Computed values

crystal	symmetry	system	theory	result
β-Sr2SiO4	P21/c, #14	Ag-on-Si substitution, site fraction 1/4	r2SCAN+D3(BJ)	computed maximum bandgap in the neighbourhood of the Fermi energy 2.922 eV; computed HOMO-LUMO energy gap ΔE_HL 0.823 eV
rhombohedral Al2Bi2BaO7	R32, #155	Cd-on-Al substitution, 25% Cd substitution	PBEsol	computed maximum bandgap in the neighbourhood of the Fermi energy 2.004 eV; computed HOMO-LUMO energy gap ΔE_HL 0.302 eV
orthorhombic NiCo3La2Si4	C222, #21	Zn-on-Co substitution (site 1 of 3), site fraction 1/9	HSE06	near-Fermi-level density of states (DOS, window half-width ≈ 0.4 eV) 0.279 states/eV per atom; degree of spin polarisation around E_F -0.49 %; largest atomic spin magnetic moment 1.891 Bohr magnetons
HfTiV2Ge2	I4mm	Mg substituting for Ti, 1 in 5	r2SCAN	near-Fermi-level density of states (DOS, window half-width ≈ 0.4 eV) 0.561 states/eV per atom